DFT results

Formula; Symmetry; System; Theory; Result
Ta2Se3; P21/m; +1.2% biaxial strain in the (100) plane; r²SCAN; "density of states within about 0.2 eV of the Fermi level 0.407 states/eV per atom; energy relative to the unstrained cell 2.736 meV/atom; mean in-plane stress, positive in tension 1.718 GPa"
Ti3Pd5; P4/mmm; -1.6% biaxial strain in the (110) plane; r²SCAN; "density of states within about 0.2 eV of the Fermi level 0.585 states/eV per atom; energy relative to the unstrained cell 8.346 meV/atom; mean in-plane stress, positive in tension -5.758 GPa"
CoGe₂N₂S₂; C2/m; 2 GPa; r2SCAN+rVV10; density of states within about 0.2 eV of the Fermi level 0.328 states/eV per atom
MgYNi₂Bi₂; P-3m1; -; WC; density of states within about 0.2 eV of the Fermi level 0.467 states/eV per atom
TiO; P-6m2; -; vdW-DF2; density of states within about 0.2 eV of the Fermi level 0.041 states/eV per atom
Cd₄Co; I4/m; -; AM05; density of states within about 0.2 eV of the Fermi level 0.506 states/eV per atom
Zn₃Ir; I4/mmm; -; r²SCAN; "density of states within about 0.2 eV of the Fermi level 0.301 states/eV per atom; mean Fermi velocity 6.923 10⁵ m/s; Drude plasma energy (mean over directions) 5.409 eV; Drude plasma energy (in the basal plane) 5.406 eV; Drude plasma energy (along c) 5.415 eV; resistivity times mean free path, ρλ (mean over directions) 12.27 10⁻¹⁶ Ω m²"
InGaBi2; I-42d; -; r2SCAN+SOC; density of states within about 0.2 eV of the Fermi level 0.095 states/eV per atom
Nb₅Cr; Cmmm; 15 GPa; HISS; density of states within about 0.2 eV of the Fermi level 0.844 states/eV per atom
LaNiP; I41md; -; r²SCAN; density of states within about 0.2 eV of the Fermi level 0.430 states/eV per atom
SrCa₂Ga₄; Immm; ε_biax = +1.2% in the (001) plane; HSE06; "density of states within about 0.2 eV of the Fermi level 0.414 states/eV per atom; energy relative to the unstrained cell 2.241 meV/atom; mean in-plane stress, positive in tension 1.095 GPa"
Ag₅Y; P4/mmm; constrained to the Mg₅Y lattice; r2SCAN+SOC; density of states within about 0.2 eV of the Fermi level 0.459 states/eV per atom
MoNiAl₂; Fm-3m; ε_biax = +1% in the (001) plane; PBEsol; "density of states within about 0.2 eV of the Fermi level 0.868 states/eV per atom; mean Fermi velocity 3.834 10⁵ m/s; Drude plasma energy (mean over directions) 5.535 eV; Drude plasma energy (in the basal plane) 5.572 eV; Drude plasma energy (along c) 5.458 eV; resistivity times mean free path, ρλ (mean over directions) 7.014 10⁻¹⁶ Ω m²"
TiPt₂Se₆; P-3m1; 6 GPa; HISS; density of states within about 0.2 eV of the Fermi level 0.125 states/eV per atom
L21 TaCo₂Ga; -; -3.6% biaxial strain in (001), no Poisson relaxation; PBEsol+SOC; "density of states within about 0.2 eV of the Fermi level 0.667 states/eV per atom; largest spin moment on one atom 0.785 μB; largest orbital moment on one atom, in size 0.045 μB"
SnGe₃; R3m; ε_biax = +1.5% in the (0001) plane; HSE06; density of states within about 0.2 eV of the Fermi level 0.028 states/eV per atom